DFT results

1. H/Si₀.₅Ge₀.₅(100)-(2×1) at a coverage of one H on each dimer atom, etch step (*Si)Ge(OH)3 + H2O(g) → *SiH + Ge(OH)4(g) (H2O breaking the last Ge-Si back bond; once the site has reacted with 2 H2O), Ge site, reactant r(Ge-O) = 1.78, 1.79, 1.80 Å and r(Ge-Si) = 2.39 Å, rupture of the 2.39 Å bond, A_cell = 1.22 nm²: HSE06-D3(BJ)//r2SCAN+rVV10 (remark: r2SCAN+rVV10 missed its lab check on barriers; a higher saddle may lie on the way; may include the relief of strain in an etched pit; one random arrangement of the alloy; the saddle covers only part of the step) backward barrier from the surface-bound products 1.71 eV
2. single iridium adatom on suspended monolayer NbS₂ (1H polytype) without defects, in its adsorbed configuration: rev-vdW-DF2 electrons lost by Ir according to Bader charge analysis -0.15 e, atomic moment of iridium by Hirshfeld analysis 0.00 Bohr magnetons, net magnetic moment (spin) 0 Bohr magnetons, d_min(Ir–S) 2.24 Å, d_min(Ir–Nb) 2.69 Å
3. In₂O₃ (amorphous), O atom (bonded to 3 In; 3.45 Å from the defect) at an O vacancy (charge +2; the missing O was bonded to 4 In; nearest metals In at 2.5 Å, In at 2.6 Å, In at 2.6 Å, In at 2.8 Å and In at 3.3 Å): HSE06 on r2SCAN geometries (remark: such values missed their lab check; a learned potential made the glass) C_Q(¹⁷O) 3.71 MHz
4. rupture of the Ge–Si linkage of GeH₂(SiH₃)-SiH₃ (a molecular model of SiGe) on attack by HF together with HCl in water, direct mechanism with no adduct intermediate, 3 additional explicit waters, preformed etchant complex at 1 mol/L: ωB97M-V/SMD//B3LYP-D4 (remark: this method missed its lab check) electronic energy of the entrance-channel complex relative to the separated-reactant asymptote -22.0 kJ mol⁻¹, electronic energy of the transition state relative to the separated reactants (Ge-F forms, Ge-Si breaks and 3 H transfers) 133.0 kJ/mol, product complex (PC) electronic energy relative to infinitely separated reactants -37.0 kJ mol⁻¹
5. gaseous SnCl2I, name: dichloroiodotin: ωB97M-V//ωB97X-D3(BJ) (remark: not checked against measurements; probably a little low, as the bonds to iodine come out too short) EA_vert 3.25 eV, vertical detachment energy of the anion 4.33 eV
6. AP-stacked bilayer PtS₂ along the sliding path from AbC AcB to AbC BaC, layers pressed together at 8 GPa, registry given from bottom to top, anions as capital letters: r2SCAN+rVV10 (remark: not checked against measurements) a (constrained to the monolayer lattice constant aML) 3.527 Å, shift in the vacuum electrostatic potential step, Δ(V_above − V_below) -385.1 mV, out-of-plane 2D switchable polarisation (magnitude of ΔPz/2) 1.705 pC/m, interlayer sliding barrier 78.83 meV per unit cell, E_barrier/A for interlayer sliding 7.316 meV Å⁻², critical shear stress for interlayer sliding 1779 MPa
7. Y-for-Hf substitution at the (010)-plane 180° ferroelectric domain wall in o-phase (Pca2_1) HfO₂, with the tetragonal pattern reversed and the polar layers in register, which is locally Pbca, charge -1, defect at (0, 0, 0) of the non-polar parent's cell, one defect per 53 Å² of wall, wall moving with oxygen staying in its cation tetrahedron: LDA on r2SCAN+rVV10 geometries (remark: not checked against measurements; uncorrected for its images' field, which can attract the wall) activation energy for the domain wall to step through the defect (easier direction) 1.794 eV, activation energy for the domain wall to step through the defect (harder direction) 1.839 eV, overall activation energy for the domain wall to cross the defect, easier direction 2.164 eV, highest overall energy barrier for domain-wall motion past the defect in the harder direction 2.197 eV
8. low-density a-InGaZnO₄ model with ρ = 5.24 g·cm⁻³, O atom (bonded to 1 Ga and 2 Zn; 3.40 Å from the defect) at interstitial H (charge -1; as H on metal; nearest metals Zn at 1.7 Å, Zn at 1.8 Å, Ga at 3.3 Å, In at 3.5 Å and In at 3.6 Å): LAK on r2SCAN geometries (remark: such values missed their lab check; a learned potential made the glass; usually not the lowest form at this charge; includes a lasting rearrangement of the glass) C_Q(¹⁷O) 3.93 MHz